First-principles data

KSe2Ta [P6_3/mmc, No. 194] by LDA -> hole mass (harmonic mean over directions) 0.498 m_e, shear modulus (Hill average) 46.90 GPa, Young's modulus (Hill average) 115.8 GPa, elastic constant C11 134.5 GPa, elastic constant C12 43.07 GPa